- LiAg2 (No. 164), substitutional nickel impurity at the silver site, substituted fraction x = 1/18: PBE lattice constant a 2.916 Å, unit-cell parameter c 6.762 Å, average of the 12 shortest interatomic distances from the doping site 2.829 Å, change in cell volume per atom -1.922 %
- Al2O3 (Pnnm), (010) surface, 14.6 Å film: PBE+D3(BJ) E_vac − E_VBM 7.39 eV
- GaTe, neutral antisite gallium on the tellurium sublattice in a sheet, 36-atom host supercell: PW91 (remark: doubtful) net spin magnetisation per cell 0.999 μB
- AlBN2 (11-20) (No. 156), 5.7 Å thick: LAK E_vac − E_VBM 5.29 eV